Computed values

monoclinic CLa2NNi4Sb2 [C2/m] by HSE03 -> calculated band gap 0.0 eV
orthorhombic ordered Mg0.75Zn0.25O [Imm2], (100) face, 7.0 Å film by HISS -> calculated band gap 4.6 eV
Fe2Pd8Pt [C2/m] by LDA+SOC -> calculated band gap 0.0 eV
monoclinic MgRhZn [Pm] by r2SCAN+SOC -> calculated band gap 0.0 eV
orthorhombic BiLuO3 [Pnma] by HSE06 hybrid DFT -> calculated band gap 4.0 eV
triclinic CsSSe2V [P-1], (100) face, 10.9 Å film by r2SCAN meta-GGA (remark: doubtful: the gap is so narrow that the bands may be crossed or inverted) -> calculated band gap 0.1 eV
LiO6Si2Ti pyroxene by GGA-PBEsol -> calculated band gap 0.3 eV
AgInP2Se6 [P-31c], sheet, 2 layers by GW (G0W0@r2SCAN) -> calculated band gap 2.1 eV
trigonal NiPt2Ru3 [P3m1] by HSE06 hybrid DFT -> calculated band gap 0.0 eV
hexagonal Ni3Ru5 [P-6m2], (11-20) face, 6.6 Å film by r2SCAN+rVV10 -> calculated band gap 0.0 eV
triclinic Cl3Rb [P-1], (100) face, 5.5 Å film by HSE12s -> calculated band gap 4.1 eV
ZrRhAs [P-62m], (10-10) surface, 22.9 Å film by HSE06 hybrid DFT -> calculated band gap 0.0 eV